First-principles data

Task: estimate the PBE0-D3(BJ) on r²SCAN+rVV10 geometries result for the reaction Si-O + NH3 → Si-NH2 + H-O of one molecule with one Si-O bond in x = 1.75 composition of a-SiOₓ modeled by Si40O70 (lowest-lying among such bonds considered) (remark: barely checked against measurements; the glass is a bond-switching model; probably about 0.2 eV too low, to judge by coupled cluster on molecules).
Answer: relative TS energy ΔETS (w.r.t. the gas-phase reactant and guest-free glass) 0.40 eV

Q: What does DFT-r2SCAN give for polar orthorhombic (Pca21) HfO2 with La on 6.25% of the cation sites and compensating vacancies on 1.56% of the O sites ((111) film at -1% biaxial strain, one quasi-random Hf30La2O63 cell, single domain, axis 1 the long one and 3 along the polarization as counted from fluorite) (remark: not checked against measurements)?
A: The elastic modulus C11 is 372 GPa, the elastic modulus C22 is 378 GPa, the elastic modulus C33 is 386 GPa, the elastic modulus C23 is 129 GPa, the elastic modulus C13 is 117 GPa and the elastic modulus C12 is 146 GPa.

Q: What does rev-vdW-DF2 give for inward H diffusion at Pt(111) (7 H adatoms per cell (14.8 per nm²), the least tightly bound one going from its lowest-energy adsorbed state to its lowest-energy absorbed state up to 2.15 Å deep, the rest staying on the surface) (remark: not checked against measurements)?
A: The overall activation energy (no ZPE) is 0.90 eV, the zero-point energy correction to the barrier is 0.01 eV and the rate prefactor ν at 300 °C is 7.6e+12 s⁻¹.

Q: What does r²SCAN+rVV10//rev-vdW-DF2 give for PFO(a) → PF(a) + O(a) on the Ir(111) facet (remark: the same calculation in rev-vdW-DF2 missed its lab check)?
A: The activation energy from the adsorbed reactant is 1.71 eV.

Q: What does r²SCAN ΔSCF on r²SCAN+rVV10 geometries give for a surface Ru atom (bonded to 9 Ru, and to O and C of the adsorbate; 1.2 Å below the adsorbate-free surface's top heavy atom; one of 2 alike) beside reacted Cr(CO)6 (split into C5CrO5 (on Ru) and CO (on Ru)) on Ru(0001) with a quarter monolayer of atomic oxygen adsorbed at hcp hollows in a (2×2) arrangement (adsorbed at a surface density of 0.99 × 10¹⁴ per cm²) (remark: its lab check passed, but had no case like this; other products may be lower)?
A: The Ru 3d5/2 core-level binding energy relative to EF (calibrated against one experimental peak) is 279.82 eV, the XPS chemical shift of Ru 3d5/2 from the substrate component is -0.18 eV, the initial-state contribution to the Ru 3d5/2 core-level shift relative to the substrate peak is -0.16 eV and the final-state (screening) contribution to the Ru 3d5/2 binding energy shift from the substrate line is -0.02 eV.

Task: estimate the optB88-vdW//r²SCAN+rVV10 result for the reaction phenol → OPh* + H* (by O-H scission, with the H going to the surface's N) on bare (100) face of TiN (slab cell with a surface area of 1.16 nm²) (remark: r2SCAN+rVV10 missed its lab check on barriers).
Answer: energy barrier with respect to the adsorbed state 0.19 eV and energy of the transition state with respect to the separated reactants -0.89 eV

Q: What does binary-encounter-Bethe (BEB) theory on Hartree-Fock orbitals with an ωB97M-V threshold give for gaseous SnCl3(OCH2CF3) (name: trichloro(2,2,2-trifluoroethoxo)tin) (remark: not checked against measurements)?
A: The maximum total electron ionization cross section σ_max is 18.8 Å² and the electron kinetic energy at the ionisation cross-section peak (E_peak) is 86 eV.

Q: What does r²SCAN on r²SCAN+rVV10 geometries give for the adsorbed product of the step WF6 → WF5* + F* on bare W(110) (coverage 0.88 per nm²) (remark: the product may have lower forms)?
A: The work function after adsorption is 5.74 eV.